## Mg2Pb (Fm-3m)
PBE with spin-orbit coupling results
inversion energy by PBE (negative if inverted): -0.30 eV